Calculated properties

Formula	Case	Functional	Remark	Result
the gas-phase reaction Ag(C5Me5) → Ag + C5Me5	-	a collision-limit estimate on CCSD(T)//PBE0-D3(BJ)	not checked against measurements	upper limit of log10 k∞ (k∞ in s⁻¹) at 200 °C 3.0; upper limit of log10 k∞ (k∞ in s⁻¹) at 300 °C 5.5; upper limit of log10 k∞ (k∞ in s⁻¹) at 400 °C 7.2
monoclinic ZrO2	chlorine substitutional on oxygen, charge +1, on the O site with 3 Zr at 2.05 to 2.16 Å	r2SCAN	such values missed their lab check	initial-state ΔEB(O 1s) w.r.t. perfect crystal (one atom at r = 3.0 Å from defect center, 2nd highest value of 3 site types at this r) 0.21 eV; O 1s binding energy shift from the defect-free crystal in the initial-state approximation, for one atom 3.0 Å from the defect centre (highest value of 3 site types at this distance) 0.32 eV; O 1s binding energy shift relative to defect-free bulk in the initial-state approximation (single atom 3.3 Å from the defect centre) 0.17 eV; O 1s binding energy shift relative to defect-free bulk in the initial-state approximation (single atom 3.9 Å from the defect centre) 0.32 eV; O 1s binding energy shift relative to defect-free bulk in the initial-state approximation (single atom 4.0 Å from the defect centre) 0.31 eV; O 1s binding energy shift relative to defect-free bulk in the initial-state approximation (single atom 4.3 Å from the defect centre) 0.39 eV
non-crystalline In-Ga oxide of metal composition In:Ga = 2:1	O atom (bonded to 4 In; 3.47 Å from the defect) at an O vacancy holding one H (charge +1; as H on metal; the missing O was bonded to 2 In and 1 Ga; nearest metals In at 1.9 Å, In at 2.1 Å, Ga at 2.6 Å, Ga at 3.1 Å and Ga at 3.3 Å)	r2SCAN	such values missed their lab check; a learned potential made the glass	¹⁷O C_Q 1.63 MHz; EFG asymmetry parameter η 0.79
gaseous ZnCp	name: (cyclopentadienyl)zinc	binary-encounter-Bethe (BEB) theory on Hartree-Fock orbitals with an ωB97M-V threshold	not checked against measurements	electron-impact total ionization cross section (TICS) at 50 eV 13.0 Å²; electron-impact total ionization cross section (TICS) at 70 eV 13.7 Å²; electron-impact total ionization cross section (TICS) at 100 eV 13.3 Å²; electron-impact total ionization cross section (TICS) at 200 eV 10.8 Å²; electron-impact total ionization cross section (TICS) at 500 eV 6.59 Å²; electron-impact total ionization cross section (TICS) at 1000 eV 4.11 Å²
otherwise adsorbate-free β2(2×4) GaAs(001)	reaction Cl* + H* → HCl(g) (recombinative desorption) at a threefold atom at the trench's edge and the dimer atom that it bears (Ga-Cl and As-H), 2.55 nm² cell	r²SCAN+rVV10	-	transition-state interatomic distance of the Cl–H bond made in the reaction 1.54 angstrom; transition-state interatomic distance of the As–H bond broken in the reaction 1.85 angstrom; transition-state interatomic distance of the Ga–Cl bond broken in the reaction 2.47 angstrom; lower bound on ν‡ (imaginary mode, absolute value) 565 cm-1
Ab Bc-stacked BN bilayer at 0° twist	under a vertical pressure of 8 GPa, sites lettered from the bottom, anions in capitals	LDA	not checked against measurements	valence band edge referenced to the upper vacuum level -5.865 eV; CB edge position vs. top vacuum level -1.698 eV
dissociative electron ionisation of isolated SnF(OH)2 (products: SnF(OH), OH⁺, 2 e⁻)	-	PBE0-D3(BJ)//ωB97X-D3(BJ)	not checked against measurements	reaction threshold energy from thermochemistry at 0 K 14.62 eV
gas-phase dissociative ionization e⁻ + 2-C5F8 → CF3CF2CCCF2⁺ + F + 2 e⁻	parent molecule: octafluoro-2-pentyne	ωB97M-V//ωB97X-D3(BJ)	-	reaction threshold energy from thermochemistry at 0 K 13.44 eV
Hf0.5Zr0.5O2 in the polar orthorhombic Pca2_1 structure with Y replacing 6.25% and Ge replacing 3.12% of the cations, charge-balanced by vacancies on 1.56% of the O sites	stress-free, one quasi-random Zr15Hf14Y2GeO63 cell, single domain, axis 1 the long one and 3 along the polarization as counted from fluorite	PBEsol	not checked against measurements	stiffness tensor element c11 315 GPa; stiffness tensor element c22 371 GPa; stiffness tensor element c33 366 GPa; stiffness tensor element c23 124 GPa; stiffness tensor element c13 100 GPa; stiffness tensor element c12 131 GPa
dissociation of Ru(cyclo[C(CHCH3)CHCHCHCHCH])(CHD)* into Ru(CHD)* and cyclo[C(CHCH3)CHCHCHCHCH]* on the Ru(0001) surface	chd: 1,3-cyclohexadiene	optB88-vdW//rev-vdW-DF2	this method puts whole depositions too far uphill	energy change of the surface reaction, each species adsorbed on its own -0.49 eV
perovskite SrTiO3	(110) film at -2% biaxial strain, space group Imma, pseudocubic axes a ≤ b	LDA	not checked against measurements	unit-cell edge length a 3.846 angstrom; length of lattice vector b 3.847 angstrom; c lattice parameter 3.777 angstrom; cell volume per formula unit 55.84 Å^3; mean bridging-anion bond angle between neighbouring octahedra 168.0 °; largest cell-angle deviation Δθ_max from 90° 2.1 °
reaction Al(acac)(CH3)2* → Al(CH3)2* + acac* on Al-terminated θ-CuAl2(001)	acac: acetylacetonate	optB88-vdW//rev-vdW-DF2	the same calculation in rev-vdW-DF2 missed its lab check	activation energy from the adsorbed reactant 0.96 eV; ETS − E(gas-phase reactant) -1.18 eV
a free-standing (111) film of 3 cation layers cut from polar orthorhombic (Pca21) HfO2	polar axis c, with 4 H2O taken up on each face per 45 Å² cell	PBEsol on r²SCAN+rVV10 geometries	not checked against measurements; includes the effect of the field from its faces' net charge	surface excess energy per unit area relative to the parent crystal and gaseous H2O at 0 K, averaged over both sides -0.336 J m-2; E_form from bulk monoclinic P21/c and free molecular H2O at 0 K -97.1 meV per cation
amorphous In-Ga oxide (In:Ga = 1:5)	In atom (neighbours O at 2.09, 2.12, 2.17 and 2.44 Å; nearest metal Ga at 2.96 Å; 4.09 Å from the defect) with the most spin in its sphere at an O vacancy holding one H (charge 0; as H on metal; the missing O was bonded to 3 Ga; nearest metals Ga at 1.8 Å, Ga at 1.9 Å, Ga at 2.2 Å, Ga at 3.3 Å and In at 3.9 Å)	LAK on r²SCAN geometries	a learned potential made the glass; the structure isn't a minimum in HSE06; this form is never the stable one in HSE06	Ns↑ − Ns↓ in the atom's PAW sphere 0.177 electrons; p component of the local spin magnetization in the PAW sphere 0.089 electrons; nd↑ − nd↓ in the atom's PAW sphere 0.004 electrons
gas-phase reaction [Zr(nPr)4]2 → 2 Zr(nPr)4	-	ωB97M-V//PBE0-D3(BJ)	not checked against measurements	Δ_dissH(298 K) 73.7 kJ/mol; ΔGr at 298 K and 1 bar 0.0 kJ/mol; ΔGr at 500 K and 1 bar -49 kJ/mol; ΔGr at 700 K and 1 bar -98 kJ/mol
low-density a-InGaZnO4 model with ρ = 5.53 g·cm⁻³	O atom (bonded to 1 In, 1 Ga and 1 Zn; 2.70 Å from the defect) at an O vacancy (charge +2; the missing O was bonded to 2 In, 1 Ga and 1 Zn; nearest metals Ga at 2.2 Å, In at 2.3 Å, In at 2.6 Å, Zn at 3.7 Å and Zn at 3.7 Å)	LAK on r²SCAN geometries	such values missed their lab check; a learned potential made the glass; includes a lasting rearrangement of the glass	¹⁷O C_Q 5.09 MHz